Calculated properties

At the DFT (PBEsol) level, MnIr in P4/mmm, #123 shows a bulk modulus of 271 GPa. According to r2SCAN+rVV10, the (102) surface of Cs₂MnVSe₄ in P4₂22, #93 (remark: may be polar) has a surface energy of 0.4 J/m2. According to HSE06 hybrid DFT, Cu₃AlO₆ in R3, #146 has a calculated band gap of 2.2 eV. According to r2SCAN+U+rVV10, YBiCoO₆ in P312, #149 has a calculated band gap of 1.4 eV. According to r2SCAN meta-GGA, Ti₃Fe₃N in Fd-3m, #227 has a largest atomic moment of 2.44 μB, a magnetisation of 0.59 T, a size of the spin polarisation at Fermi level of 14 % and a lead of parallel spins over the best other order of 114 meV per magnetic atom. According to DFT (PBEsol), MoMnC in Fdd2 has a density of 8.23 g/cm³, an energy above competing phases of 119 meV/atom and a states at Fermi level of 0.83 per eV per atom. At the r2SCAN+U level, CuMnO2 in C2/c shows a calculated least direct gap of 0.99 eV. At the r2SCAN meta-GGA level, LiCoSi in Pnma, #62 shows a largest atomic moment of 0.82 μB, a magnetisation of 0.00 T, a size of the spin polarisation at Fermi level of 0.00 % and a lead of parallel spins over the best other order of -15 meV per magnetic atom. According to r2SCAN+U, SrMn(CO₃)₂ in P-31c, #163 has a largest atomic moment of 4.29 μB, a magnetisation of 0.00 T and a lead of parallel spins over the best other order of -4 meV per magnetic atom. At the r2SCAN meta-GGA level, Cr₅AlC₄ in P6₃/mmc, #194 (remark: the magnetic order is undecided) shows a magnetic moment of 0.2 μB/atom. At the r2SCAN+rVV10 level, CrNb₂S₄ in P-3m1, #164 shows a formation energy of -1.2 eV/atom. At the Boltzmann equation in r2SCAN, with V's mass set to 100 level, V₃Mn₂Fe in P-3m1, #164 (temperature: 300, mass of: V, mass: 100.0) (remark: without scattering by electrons or spins; metallic, and in good metals electrons carry most of the heat; the lattice part leaves out scattering by electrons, so may be too high) shows a mean lattice thermal conductivity at 300 K by the Boltzmann equation in r2SCAN, with one element's mass changed of 57.28 W/(m K), a lattice thermal conductivity in its best direction at 300 K by the Boltzmann equation in r2SCAN, with one element's mass changed of 57.82 W/(m K), a lattice thermal conductivity in its worst direction at 300 K by the Boltzmann equation in r2SCAN, with one element's mass changed of 57.01 W/(m K), a ratio of the best direction's lattice thermal conductivity to the worst's at 300 K by the Boltzmann equation in r2SCAN, with one element's mass changed of 1.01, a mean lattice thermal conductivity with one isotope of each element at 300 K by the Boltzmann equation in r2SCAN, with one element's mass changed of 58.62 W/(m K) and a lattice thermal conductivity along a at 300 K by the Boltzmann equation in r2SCAN, with one element's mass changed of 57.01 W/(m K). At the DFT (PBEsol) level, Sc₂₇WIn₆Al₂₀ in Pm-3m, #221 shows a bulk modulus of 83 GPa. According to r2SCAN+rVV10, CaY₂Te₄ in C2/m, #12 has a magnetic moment of 0.0 μB/atom. According to r2SCAN meta-GGA, BaFeSn in P-1, #2 (remark: the magnetic order is undecided) has a magnetic moment of 0.9 μB/atom. At the HSE06 hybrid DFT level, KAuTe in P6₃/mmc, #194 shows a calculated band gap of 0.0 eV.